DFT results

We ran GGA-PBEsol on U3Si2C2 (space group I4/mmm) and found that its lowest ω$_{opt}$(Γ) (< 0 if imaginary) is 76.62 cm⁻¹.

We ran LDA on FePdS$_{2}$ (space group P$\bar{6}$m2) (remark: doubtful) and found that its volume per atom is 14 Å3/atom.

We ran SevenNet-l3i5 (machine-learned potential) on Co$_{2}$NiO$_{3}$ (space group P$\bar{3}$m1) (remark: not the ground state; doubtful: it relaxed to a cell whose proportions differ from the given one's by over 8%) and found that its volume per atom is 10 Å3/atom.

We ran HSE on La$_{8}$AsP$_{3}$Sb$_{4}$ (space group I4/mmm) (remark: without LO-TO splitting) and found that its top zone-centre optical mode is 211 cm⁻¹.

When Na2LiRhH6 (space group P-3m1) is calculated with GGA-PBEsol, the lowest ω$_{opt}$(Γ) (< 0 if imaginary) is 133.5 cm⁻¹.

We ran r²SCAN on Hf$_{9}$Ni$_{11}$ (space group I4/m) (under an applied pressure of 2 GPa) and found that its volume strain ε$_{V}$ is -1.191 %.

When Pb$_{2}$Zn$_{6}$Se$_{4}$Te$_{3}$S (space group Fmm2) is calculated with HSE, the calculated band gap is 1.7 eV.

We ran DD-RSH-CAM on K$_{2}$CdTiO$_{4}$ (space group I$\bar{4}$) (under +1.12% shear between [001] and [110]) and found that its calculated direct gap E$_{g}$,dir is 6.825 eV.

We ran rev-vdW-DF2 on PdAu2F5 (space group C2/m) (-1% uniaxial strain along [100]) (remark: doubtful) and found that its density of states within about 0.2 eV of the Fermi energy is 0.375 states/eV per atom.

We ran LDA on Rb2PdF3Cl (space group Amm2) (remark: doubtful: it includes the strain energy of another functional's geometry) and found that its formation energy per atom is -2.1 eV atom⁻¹.

We ran SevenNet-l3i5 (machine-learned potential) on Ti$_{6}$InSn (space group Pm$\bar{3}$) and found that its volume per atom is 18 Å3/atom.

We ran r²SCAN on Sr2ScAuO6 (space group Fm-3m) (at 3 GPa) (remark: doubtful) and found that its electron effective mass m* is 0.51 m0.

When Ta$_{2}$PdNiSi$_{4}$ (space group Pm) is calculated with GGA-PBEsol, the density of states within about 0.2 eV of the Fermi energy is 0.391 states/eV per atom.

When MgCd$_{3}$S$_{2}$TeSe (space group Pm) (at the lattice parameters of MgZn$_{3}$S$_{2}$TeSe) is calculated with HSE, the calculated direct gap E$_{g}$,dir is 1.890 eV.

We ran r2SCAN+D4 on B$_{3}$Al$_{3}$As$_{2}$Sb$_{4}$ (space group P3m1) and found that its calculated band gap is 0.0 eV.

When Lu$_{2}$ScInN (space group P4/mmm) is calculated with PET-OMat-S (machine-learned potential), the lowest ω$_{opt}$(Γ) (< 0 if imaginary) is 106.0 cm⁻¹.

When CsKAu$_{2}$Cl$_{8}$ (space group C2) is calculated with WC (remark: doubtful), the electron effective mass m* is 7.13 m0.

When Pb$_{3}$Cd$_{2}$S$_{4}$Se (space group R3m) is calculated with r²SCAN, the calculated band gap is 0.9 eV.

When MgNbFeAl (space group F$\bar{4}$3m) is calculated with HSE, the calculated band gap is 0.9 eV.

We ran PET-OMat-S (machine-learned potential) on CePtGa$_{2}$ (space group Cmcm) and found that its lowest ω$_{opt}$(Γ) (< 0 if imaginary) is 65.15 cm⁻¹.

When Co$_{2}$Ni$_{3}$PtGe$_{6}$ (space group Pm) (at the lattice parameters of Co$_{2}$Ni$_{3}$PtSi$_{6}$) is calculated with r²SCAN, the mean NN distance is 2.330 Å and the average distance from the Ge site to its first coordination shell is 2.495 Å.

When FeTi$_{2}$Ga$_{2}$ (space group P4/mbm) is calculated with WC, the magnetization M is 0.2 μB per atom.

When KHI2 (space group R-3m) is calculated with BEEF-vdW, the calculated direct gap E$_{g}$,dir is 3.730 eV.

When V2WCr2 (space group R-3m) is calculated with GGA-PBEsol, the formation energy per atom is 0.0 eV atom⁻¹.